N on B's site next to a vacancy of B in h-BN (space group P63/mmc) (at the measured lattice, charge 0, spin 1/2, about Cs symmetry, nucleus: B with 3 N at 1.40 to 1.46 Å, 2.84 Å from the atom with the most spin) was studied in PBEsol on HSE06 geometries, where its isotropic ¹¹B hyperfine coupling a equals -4.87 MHz, its axial ¹¹B hyperfine coupling b (A∥ = a + 2b) equals 2.76 MHz, its quadrupole coupling eQVzz/h of ¹¹B equals 3.45 MHz and its net spin on the atom (in its Voronoi cell) equals 0.001 electrons.